{"compound": "gaseous AlMe2(NC4H8)", "system": "name: dimethyl(pyrrolidino)aluminium", "method": "G0W0@ωB97X-D3(BJ)//ωB97X-D3(BJ)", "remark": "not checked against measurements", "ionization energy of occupied level 2, counted from the highest, degenerate levels grouped [eV]": 10.1, "ionization energy of occupied level 3, counted from the highest, degenerate levels grouped [eV]": 11.0, "ionization energy of occupied level 4, counted from the highest, degenerate levels grouped [eV]": 11.6, "ionization energy of occupied level 5, counted from the highest, degenerate levels grouped [eV]": 12.0, "ionization energy of occupied level 6, counted from the highest, degenerate levels grouped [eV]": 12.9, "ionization energy of occupied level 7, counted from the highest, degenerate levels grouped [eV]": 12.9}
{"compound": "gaseous CH4", "system": "name: methane", "method": "G0W0@ωB97X-D3(BJ)//ωB97X-D3(BJ)", "remark": "not checked against measurements", "ionization energy of occupied level 2, counted from the highest, degenerate levels grouped [eV]": 23.2}
{"compound": "gaseous SbH2(NHtBu)", "system": "name: (tert-butylamido)dihydridoantimony", "method": "G0W0@ωB97X-D3(BJ)//ωB97X-D3(BJ)", "remark": "not checked against measurements", "ionization energy of occupied level 2, counted from the highest, degenerate levels grouped [eV]": 9.4, "ionization energy of occupied level 3, counted from the highest, degenerate levels grouped [eV]": 11.4, "ionization energy of occupied level 4, counted from the highest, degenerate levels grouped [eV]": 11.9, "ionization energy of occupied level 5, counted from the highest, degenerate levels grouped [eV]": 12.2, "ionization energy of occupied level 6, counted from the highest, degenerate levels grouped [eV]": 12.6, "ionization energy of occupied level 7, counted from the highest, degenerate levels grouped [eV]": 13.1}
{"compound": "gaseous InCl2(iPr-amd)", "system": "name: dichloro(N,N'-diisopropylacetamidinato)indium", "method": "G0W0@ωB97X-D3(BJ)//ωB97X-D3(BJ)", "remark": "not checked against measurements", "ionization energy of occupied level 2, counted from the highest, degenerate levels grouped [eV]": 10.6, "ionization energy of occupied level 3, counted from the highest, degenerate levels grouped [eV]": 10.9, "ionization energy of occupied level 4, counted from the highest, degenerate levels grouped [eV]": 11.5, "ionization energy of occupied level 5, counted from the highest, degenerate levels grouped [eV]": 12.2, "ionization energy of occupied level 6, counted from the highest, degenerate levels grouped [eV]": 12.6, "ionization energy of occupied level 7, counted from the highest, degenerate levels grouped [eV]": 12.9}
{"compound": "gaseous ZnEt2(OMe2)", "system": "name: (dimethyl ether)diethylzinc", "method": "G0W0@ωB97X-D3(BJ)//ωB97X-D3(BJ)", "remark": "not checked against measurements", "ionization energy of occupied level 2, counted from the highest, degenerate levels grouped [eV]": 9.7, "ionization energy of occupied level 3, counted from the highest, degenerate levels grouped [eV]": 11.0, "ionization energy of occupied level 4, counted from the highest, degenerate levels grouped [eV]": 11.8, "ionization energy of occupied level 5, counted from the highest, degenerate levels grouped [eV]": 12.1, "ionization energy of occupied level 6, counted from the highest, degenerate levels grouped [eV]": 12.2, "ionization energy of occupied level 7, counted from the highest, degenerate levels grouped [eV]": 12.9}
{"compound": "gaseous Zn(Me-amd)2", "system": "name: bis(N,N'-dimethylacetamidinato)zinc", "method": "G0W0@ωB97X-D3(BJ)//ωB97X-D3(BJ)", "remark": "not checked against measurements", "ionization energy of occupied level 2, counted from the highest, degenerate levels grouped [eV]": 9.5, "ionization energy of occupied level 3, counted from the highest, degenerate levels grouped [eV]": 9.7, "ionization energy of occupied level 4, counted from the highest, degenerate levels grouped [eV]": 11.0, "ionization energy of occupied level 5, counted from the highest, degenerate levels grouped [eV]": 11.2, "ionization energy of occupied level 6, counted from the highest, degenerate levels grouped [eV]": 13.2, "ionization energy of occupied level 7, counted from the highest, degenerate levels grouped [eV]": 13.7}
{"compound": "gaseous SnMe3(NHtBu)", "system": "name: (tert-butylamido)trimethyltin", "method": "G0W0@ωB97X-D3(BJ)//ωB97X-D3(BJ)", "remark": "not checked against measurements", "ionization energy of occupied level 2, counted from the highest, degenerate levels grouped [eV]": 10.2, "ionization energy of occupied level 3, counted from the highest, degenerate levels grouped [eV]": 10.8, "ionization energy of occupied level 4, counted from the highest, degenerate levels grouped [eV]": 11.9, "ionization energy of occupied level 5, counted from the highest, degenerate levels grouped [eV]": 12.9, "ionization energy of occupied level 6, counted from the highest, degenerate levels grouped [eV]": 13.0, "ionization energy of occupied level 7, counted from the highest, degenerate levels grouped [eV]": 13.7}
{"compound": "gaseous GaCl(NH3)", "system": "name: amminechlorogallium", "method": "G0W0@ωB97X-D3(BJ)//ωB97X-D3(BJ)", "remark": "not checked against measurements", "ionization energy of occupied level 2, counted from the highest, degenerate levels grouped [eV]": 10.5, "ionization energy of occupied level 3, counted from the highest, degenerate levels grouped [eV]": 10.6, "ionization energy of occupied level 4, counted from the highest, degenerate levels grouped [eV]": 11.8, "ionization energy of occupied level 5, counted from the highest, degenerate levels grouped [eV]": 13.9, "ionization energy of occupied level 6, counted from the highest, degenerate levels grouped [eV]": 17.6, "ionization energy of occupied level 7, counted from the highest, degenerate levels grouped [eV]": 23.4}
{"compound": "gaseous Al(OiPr)3", "system": "name: triisopropoxoaluminium", "method": "G0W0@ωB97X-D3(BJ)//ωB97X-D3(BJ)", "remark": "not checked against measurements", "ionization energy of occupied level 2, counted from the highest, degenerate levels grouped [eV]": 10.7, "ionization energy of occupied level 3, counted from the highest, degenerate levels grouped [eV]": 10.8, "ionization energy of occupied level 4, counted from the highest, degenerate levels grouped [eV]": 12.8, "ionization energy of occupied level 5, counted from the highest, degenerate levels grouped [eV]": 13.0, "ionization energy of occupied level 6, counted from the highest, degenerate levels grouped [eV]": 13.6, "ionization energy of occupied level 7, counted from the highest, degenerate levels grouped [eV]": 13.8}